Calculated properties

Ta2Zr3CN4 (space group Amm2) by DFT-PBEsol -> cell volume per atom 11.6 Å3/atom
ordered Hf0.25Ti0.75O2 (space group Cm), -0.5% biaxial strain in the (100) plane by GFN1-xTB (tight binding) (remark: doubtful) -> direction-averaged hole mass mh (harmonic mean) 3.715 mₑ
Sr2PbSnO6 (space group P4/mmm) by DFT (LDA) -> cell parameter a 4.109 angstrom, c 8.229 angstrom, density 7.138 g/cm³, ⟨dNN⟩ 2.198 angstrom
Ti2SiGe (space group Pmmm) by DFT (LDA) (remark: without LO-TO splitting) -> maximum zone-center phonon frequency (no LO-TO splitting) 377 1/cm